- (11-20)-oriented MgLa₂TiO₆ surface (R-3), t_film = 8.4 Å: PBEsol electron affinity 2.82 eV
- (0 1 0)-oriented La₂YScO₆ surface (Cm), t_film = 7.5 Å: optB88-vdW electron affinity 0.92 eV
- SnSiO4 (P21), (100) surface, 9.3 Å film: PBE electron affinity 5.63 eV
- WSSe (Cm), sheet, 2 layers: HSE06@PBE (remark: doubtful) electron affinity 3.61 eV